Calculated properties

Task: estimate the HSE03 result for Cu1 Ni1 Pt1 Zr1 (No. 47).
Answer: V/N 14.6 Å³ per atom